DFT results

Crystal & Symmetry & Functional & Spin-splitting energy ΔE (VB) [meV] & Spin-splitting coefficient α$_{VB}$ [eV Å] & CB spin splitting [meV] & Conduction-band spin-splitting constant α [eV Å] \\
\hline
PtK$_{2}$H$_{4}$ & P4$_{2}$/mnm & r²SCAN with spin–orbit coupling & 0.00 & 0.00 & 0.00 & 0.00 \\